Simulation summary

formula & system & theory & H-N distance at the transition state (a bond that the reaction forms) [Å] & Mn-H distance at the transition state (a bond that the reaction forms) [Å] & H-H distance at the transition state (a bond that the reaction breaks) [Å] & Mn-N distance at the transition state (a bond that the reaction breaks, shorter of two) [Å] & Mn-N distance at the transition state (a bond that the reaction breaks, longer of two) [Å] & lower bound on the transition state's imaginary frequency [cm-1] \\
\hline
hydroxylated α-cristobalite SiO$_2$(101) with 4.9 single silanols per nm² & reaction O-Mn(iPr-amd)* + H2 → O-MnH* + HiPr-amd (co-reactant's ligand exchange; following O-H* + Mn(iPr-amd)2 → O-Mn(iPr-amd)* + HiPr-amd; the grafted Mn is bonded to one O and one OH of the surface; iPr-amd = N,N'-diisopropylacetamidinato), slab model with a 1.63 nm² lateral cell & r²SCAN+rVV10 & 1.37 & 1.85 & 1.01 & 2.05 & 2.33 & 1072 \\